First-principles data

self-trapped holes (a peroxide at charge +2) in amorphous In-Ga-Zn oxide (In:Ga:Zn = 2:1:3), Fermi energy at the CB minimum, relative to the defect-free film | DD-PBE0 (remark: a learned potential made the glass; not checked against measurements, and a related check on crystals missed) | σ(E_form) across sites, E_F = E_VBM, charge +2: 0.37 eV
self-trapped holes (a peroxide at charge +2) in amorphous Ga-Zn oxide (Ga:Zn = 1:1), Fermi energy at the CB minimum, relative to the defect-free film | DFT-HSE06 (remark: a learned potential made the glass; not checked against measurements, and a related check on crystals missed) | σ(E_form) across sites, E_F = E_VBM, charge +2: 0.47 eV